[Zn(C$_3$H$_4$N$_2$)$_2$(OH)(H$_2$O)$_2$]⁺(aq), trigonal bipyramidal, singlet, ligand bound by 2 ring N, protonated at ring N ×2; ligand, in any protonation state: pyrazole | ωB97M-V/SMD//B3LYP-D4 with no outer waters | lowest Wiberg bond order from Zn to the ligand's ring N: 0.16 | highest Wiberg bond order from Zn to the ligand's ring N: 0.17 | Zn–OH Wiberg bond index: 0.25 | WBI_min(Zn–OH2): 0.05 | largest Zn–O(water) Wiberg bond index: 0.07